PBEsol on HSE06 geometries gives a S_O-Al_Hf pair in m-hafnium oxide (charge 0, spin 1/2, on the O site with 3 Hf at a mean 2.08 Å, about C1 symmetry, nucleus: O with 3 Hf at 2.05 to 2.14 Å, 2.67 Å from the atom with the most spin) (remark: this charge is never the stable one) an isotropic ¹⁷O hyperfine coupling a of -8.07 MHz, an axial ¹⁷O hyperfine coupling b (A∥ = a + 2b) of -9.62 MHz, a quadrupole coupling eQVzz/h of ¹⁷O of 1.70 MHz and a net spin on the atom (in its Voronoi cell) of 0.062 electrons.
PBEsol ΔSCF on r²SCAN+rVV10 geometries predicts that an N atom (in C8H25HfN4; bonded to 2 C and Hf; one of 3 alike) of reacted Hf(NMe2)4 (turned into C8H25HfN4 (with H from the slab, on F)) on GaN(10-10), with one F on each top Ga and one H on each top N (θ = 1.01 nm⁻²) (remark: its lab check passed, but had no case like this; other products may be lower) has a core-level N 1s binding energy (from the vacuum level of the adsorbate-free surface, calibrated to one measured line) of 403.74 eV and a core-level N 1s binding-energy shift (relative to the substrate's own line) of -0.09 eV.
HSE06+rVV10 on r²SCAN+rVV10 geometries predicts that one gold atom on an unsupported 1H-MoSe2 monolayer with two neighbouring columns of selenium removed (remark: not checked against measurements; leaving the opening costs more) has a barrier to pass through the sheet from where it lands of 0.67 eV.
RPBE at r²SCAN's lattice predicts that a vacancy of Ge next to interstitial O in zinc-blende SiGe (space group F-43m) (an ordered alloy, charge 0, C2v symmetry, local vibrational mode: the 3rd highest of 5, mostly of atoms other than the defect's O) has a harmonic wavenumber (64-site cell, one k-point) of 418 cm-1.